When Mg3Pd4Sb [R-3m, No. 166] is calculated with DFT-r2SCAN, the cell parameter a is 4.524 Å and the lattice constant c is 22.17 Å.
We ran DFT-PBEsol on Ge substituting for Fe in bcc Fe [Im-3m] (1 in 32) and found that its cell parameter a is 2.794 Å, its doped-site bond distance d_avg, averaged over the 8 nearest neighbours is 2.456 Å and its ΔV_atom/V_atom is 0.784 %.
When RbK2Ag3Sb2 [R-3m, No. 166] is calculated with DFT-r2SCAN, the cell parameter a is 6.210 Å and the lattice constant c is 22.96 Å.
When quadruple perovskite CaCu3Mn4O12 [Im-3, No. 204] is calculated with DFT-r2SCAN, the cell parameter a is 7.214 Å. When CaCu3Mn4O12 (Im-3) is measured, a = 7.241 Å (cubic perovskite-like, X-ray diffraction).
We ran DFT-r2SCAN on La3PSe2 [Immm, No. 71] and found that its cell parameter a is 4.292 Å, its lattice parameter b is 6.083 Å and its lattice constant c is 12.99 Å.
We ran DFT-r2SCAN on MgLaZnIn [F-43m] and found that its cell parameter a is 7.319 Å, its density ρ is 5.817 g/cm3, its mean nearest-neighbour (NN) spacing is 3.169 Å and its average distance from Zn to its 8 nearest neighbors is 3.169 Å.
We ran DFT-r2SCAN on NaNiAsO4 [R-3] and found that its cell parameter a is 4.942 Å and its lattice constant c is 26.40 Å. Experimentally, NaNiAsO4 (R-3) has a = 4.955, c = 26.47 Å.
We ran DFT-r2SCAN on a rhodium dopant on a silicon site in Fe5Si3 [P63/mcm, No. 193] (substitution level 1/12) (remark: doubtful: the cells may differ in a second way, such as a distortion that only some of them made, so their differences needn't come from the stated change) and found that its cell parameter a is 6.771 Å, its lattice constant c is 4.662 Å, its doped-site bond distance d_avg, averaged over the 11 nearest neighbours is 2.545 Å and its ΔV_atom/V_atom is 2.566 %.
We ran DFT-PBEsol on a lead dopant on a tellurium site (site 1 of 5) in Ga7Te10 [R32, No. 155] (substitution level 1/20) and found that its cell parameter a is 14.38 Å, its lattice constant c is 17.51 Å, its doped-site bond distance d_avg, averaged over the 3 nearest neighbours is 2.704 Å and its ΔV_atom/V_atom is -0.114 %.
When PtAgO2 [C2/m, No. 12] is calculated with DFT-r2SCAN, the cell parameter a is 10.62 Å, the lattice parameter b is 3.081 Å, the lattice constant c is 6.453 Å, the density ρ is 10.57 g/cm3, the mean nearest-neighbour (NN) spacing is 2.054 Å and the ∠(a, c) of the conventional cell is 94.83 degrees.
When a sulfur dopant on an oxygen site (site 1 of 4) in Ba2MgO3 [C2/c, No. 15] (substitution level 1/12) is calculated with DFT-r2SCAN, the cell parameter a is 6.238 Å, the lattice parameter b is 11.35 Å, the lattice constant c is 12.80 Å, the doped-site bond distance d_avg, averaged over the 2 nearest neighbours is 2.361 Å and the ΔV_atom/V_atom is 6.591 %.
We ran DFT-r2SCAN on a niobium dopant on a tantalum site in Ti3TaIn2C2 [P3m1, No. 156] (substitution level 1/4) and found that its cell parameter a is 3.126 Å, its lattice constant c is 14.27 Å, its doped-site bond distance d_avg, averaged over the 3 nearest neighbours is 2.212 Å and its ΔV_atom/V_atom is 0.130 %.
When Sc2HfGe2 [P4/mbm, No. 127] is calculated with DFT-r2SCAN, the cell parameter a is 7.148 Å, the lattice constant c is 3.849 Å, the density ρ is 6.986 g/cm3, the mean nearest-neighbour (NN) spacing is 2.761 Å and the shortest interatomic distance is 2.754 Å.
When Sc2Co2GeSi [P4mm, No. 99] is calculated with DFT-r2SCAN, the cell parameter a is 3.816 Å, the lattice constant c is 6.339 Å, the density ρ is 5.549 g/cm3, the mean nearest-neighbour (NN) spacing is 2.468 Å and the average distance from Sc to its 8 nearest neighbors is 2.760 Å.
We ran DFT-r2SCAN on Pd substituting for Au in BaMg2Au [R3m] (1 in 8) and found that its cell parameter a is 4.809 Å, its lattice constant c is 18.12 Å, its doped-site bond distance d_avg, averaged over the 7 nearest neighbours is 2.866 Å and its ΔV_atom/V_atom is -0.491 %.
When a zinc dopant on a palladium site in Pd2P [Fm-3m, No. 225] (substitution level 1/16) is calculated with DFT-r2SCAN, the cell parameter a is 5.693 Å, the doped-site bond distance d_avg, averaged over the 4 nearest neighbours is 2.468 Å and the ΔV_atom/V_atom is 0.121 %.
We ran DFT-r2SCAN on pyrite-type FeTe2 [Pa-3] and found that its cell parameter a is 6.276 Å, its density ρ is 8.357 g/cm3, its mean nearest-neighbour (NN) spacing is 2.594 Å and its shortest interatomic distance is 2.594 Å. Experiment gives it a = 6.293 Å (pyrite). Experiment gives FeTe2 (Pnnm) a density of 8.094 g/cm³ (300 K).
When a tantalum dopant on a niobium site (site 1 of 3) in Nb3MoAl2C2 [P3m1, No. 156] (substitution level 1/12) is calculated with DFT-r2SCAN, the cell parameter a is 3.089 Å, the lattice constant c is 13.76 Å, the doped-site bond distance d_avg, averaged over the 3 nearest neighbours is 2.160 Å and the ΔV_atom/V_atom is -0.125 %.
We ran DFT-r2SCAN on K2IrO4 [C2/m, No. 12] and found that its cell parameter a is 11.12 Å, its lattice parameter b is 3.157 Å and its lattice constant c is 6.601 Å.
We ran DFT-PBEsol on an oxygen dopant on a fluorine site (site 2 of 2) in Ag2MnF6 [C2/m, No. 12] (5.56% O-doped) and found that its cell parameter a is 5.459 Å, its lattice parameter b is 9.214 Å, its lattice constant c is 4.758 Å, its mean nearest-neighbor distance d_NN of the dopant site is 1.707 Å and its ΔV_atom/V_atom is -2.071 %.
We ran DFT-r2SCAN on an indium dopant on an iridium site in La2RuIr3 [P63/mmc, No. 194] (5.56% In-doped) and found that its cell parameter a is 5.470 Å, its lattice constant c is 8.933 Å, its doped-site bond distance d_avg, averaged over the 6 nearest neighbours is 2.776 Å and its ΔV_atom/V_atom is 1.194 %.
When a scandium dopant on a silver site in phi-AgIn2 [I4/mcm, No. 140] (substitution level 1/8) is calculated with DFT-r2SCAN (remark: doubtful: the k-mesh, or the interpolation on it, may be too coarse), the cell parameter a is 6.928 Å and the lattice constant c is 5.693 Å.
We ran DFT-r2SCAN on Hf4ZnInN2 [P-6m2] and found that its cell parameter a is 3.231 Å and its lattice constant c is 14.26 Å.
We ran r²SCAN+D3(BJ) on W2Mo2S7Te [Pm] and found that its cell parameter a is 5.544 Å, its lattice parameter b is 3.214 Å and its lattice constant c is 12.75 Å.
When an aluminum dopant on a germanium site (site 1 of 3) in Sr2PdNi3Ge4 [C222, No. 21] (substitution level 1/12) is calculated with DFT-PBEsol, the cell parameter a is 5.933 Å, the lattice parameter b is 5.938 Å, the lattice constant c is 9.878 Å, the doped-site bond distance d_avg, averaged over the 4 nearest neighbours is 2.454 Å and the ΔV_atom/V_atom is 0.054 %.
When a gallium dopant on a zinc site in Mg2ZnAs2 [P3m1, No. 156] (substitution level 1/6) is calculated with DFT-r2SCAN, the cell parameter a is 4.160 Å, the lattice constant c is 6.732 Å, the doped-site bond distance d_avg, averaged over the 7 nearest neighbours is 2.782 Å and the ΔV_atom/V_atom is 1.096 %.
We ran DFT-PBEsol on a neodymium dopant on a cerium site (21-fold site) in CeNiB4 [I4/mmm, No. 139] (substitution level 1/4) and found that its cell parameter a is 7.543 Å, its lattice constant c is 8.532 Å, its doped-site bond distance d_avg, averaged over the 21 nearest neighbours is 2.905 Å and its ΔV_atom/V_atom is -0.003 %.
We ran DFT-r2SCAN on a bismuth dopant on a tellurium site in CsLaTe2 [R-3m, No. 166] (substitution level 1/14) and found that its cell parameter a is 4.798 Å, its lattice constant c is 26.62 Å, its doped-site bond distance d_avg, averaged over the 3 nearest neighbours is 3.325 Å and its ΔV_atom/V_atom is 0.690 %.
When a gallium dopant on an iridium site in A15 Nb3Ir (12.5% Ga-doped) is calculated with DFT-r2SCAN, the cell parameter a is 5.149 Å, the doped-site bond distance d_avg, averaged over the 12 nearest neighbours is 2.876 Å and the ΔV_atom/V_atom is 0.014 %.
When a tin dopant on a magnesium site in MgTiGa2 [P4/mmm, No. 123] (substitution level 1/8) is calculated with DFT-r2SCAN, the cell parameter a is 4.090 Å, the lattice constant c is 3.918 Å, the doped-site bond distance d_avg, averaged over the 12 nearest neighbours is 2.887 Å and the ΔV_atom/V_atom is 1.261 %.
We ran DFT-r2SCAN on an arsenic dopant on a tellurium site in Cd8S5SeTe2 [Pmm2, No. 25] (substitution level 1/4) and found that its cell parameter a is 4.229 Å, its lattice parameter b is 8.537 Å, its lattice constant c is 12.24 Å, its doped-site bond distance d_avg, averaged over the 4 nearest neighbours is 2.617 Å and its ΔV_atom/V_atom is -1.519 %.
When a gallium dopant on a tin site (site 3 of 4) in Sn4Si4CGe7 [Cm, No. 8] (25% Ga-doped) is calculated with DFT-r2SCAN, the cell parameter a is 27.36 Å, the lattice parameter b is 3.880 Å, the lattice constant c is 6.955 Å, the mean nearest-neighbor distance d_NN of the dopant site is 2.071 Å and the ΔV_atom/V_atom is -3.305 %.